{"formula": "bare TiN(100) vs. amorphous SiO2 (4.1 OH nm⁻²)", "case": "initial uptake of WCl5 after the inhibitor acetylacetone (enol) (100 Pa; a full layer wherever it stays), precursor at 10 Pa", "xc": "transition-state theory on rev-vdW-DF2//r2SCAN+rVV10 (no better than guessing on published processes)", "remark": "this method missed its lab check on sticking probabilities; first steps on ideal surfaces, not a film's selectivity; one patch of a glass that a learned potential made; the limits are for a further step that takes 1 s or no time; the slab has a lower form; this approach missed its lab check on selectivity", "lower bound of log10 of the TiN(100)-to-SiO2 uptake-rate ratio at 250 °C": -14.5, "lower bound of log10 of the TiN(100)-to-SiO2 uptake-rate ratio at 400 °C": -11.8, "lower bound of log10 of the TiN(100)-to-SiO2 uptake-rate ratio at 550 °C": -11.3, "upper limit of log10 of the uptake rate on TiN(100) over that on SiO2 at 250 °C": -9.7, "upper limit of log10 of the uptake rate on TiN(100) over that on SiO2 at 400 °C": -8.0, "upper limit of log10 of the uptake rate on TiN(100) over that on SiO2 at 550 °C": -7.0}